Formula; Case; Theory; Remark; E_B(Cu 2p3/2) (E_F = 0, calibrated to one experimental line) [eV]; ΔE_B(Cu 2p3/2) relative to the substrate line [eV]; Initial-state contribution to the Cu 2p3/2 core-level shift relative to the substrate peak [eV]; Cu 2p3/2 final-state shift vs. the substrate line [eV]
pristine Cu(111); "surface Cu atom (bonded to 9 Cu, and to 2 C of the adsorbate; 0.2 Å above the adsorbate-free surface's top heavy atom) beside intact adsorbed tricarbonyl(1,3-cyclohexadiene)ruthenium, coverage 1.14 per nm²"; r2SCAN ΔSCF on r2SCAN+rVV10 geometries; "its lab check passed, but had no case like this; partly dissociated, with a bond stretched by over 18%; at best metastable, as a reacted form is lower"; 932.65; -0.15; -0.19; 0.04